DFT results

Compound & Symmetry & System & Functional & Remark & Result \\
\hline
tetragonal Cr1 H2(100) surface & I4/mmm, No. 139 & Cr1 H2-terminated, with Cr1 H2 beneath & DFT (r2SCAN) & - & moment within spheres of topmost atoms (Cr) 2.78 μB \\
triclinic Cu1 F6 Ru1(10-1) surface & P-1, No. 2 & terminated by half a plane of F, with 2 F and CuRu beneath & DFT (r2SCAN) & - & moment within spheres of topmost atoms (Ru) 1.16 μB; moment within spheres of topmost atoms (Cu) 0.66 μB \\
cubic Fe7 Pt1(211) surface & Im-3m, No. 229 & terminated by half a plane of Fe, with Fe$_{3}$Pt beneath & DFT (r2SCAN) & - & moment within spheres of topmost atoms (Fe) 3.02 μB; moment within spheres of topmost atoms (Pt) 0.48 μB \\
rhombohedral O12 Re1 Tm6(0001) surface & R-3, No. 148 & terminated by 3 O, with 3 O and 3 Tm beneath & DFT (r2SCAN) & 4f moments left out & moment within spheres of topmost atoms (Re) 0.10 μB \\
tetragonal Mn7 Pd9(101) surface & I4/mmm, No. 139 & terminated by half a plane of Mn$_{2}$Pd$_{2}$, with 2 Pd beneath & DFT (r2SCAN) & - & moment within spheres of topmost atoms (Mn) 4.26 μB \\
monoclinic Bi2 Ir1 O6(010) surface & Pc, No. 7 & O-terminated, with O and O beneath & DFT (r2SCAN) & - & moment within spheres of topmost atoms (Ir) 0.49 μB \\
triclinic As2 Ca1 Fe1 O10 Zn1(001) surface & P-1, No. 2 & terminated by half a plane of CaO$_{2}$, with As beneath & r²SCAN+U & - & moment within spheres of topmost atoms (O) 0.01 μB; moment within spheres of topmost atoms (Fe) 3.91 μB \\
Cr$_{4}$AlB$_{6}$ MAB phase(010) surface & - & terminated by half a plane of Al, with Cr beneath & DFT (r2SCAN) & - & moment within spheres of topmost atoms (Cr) 1.23 μB \\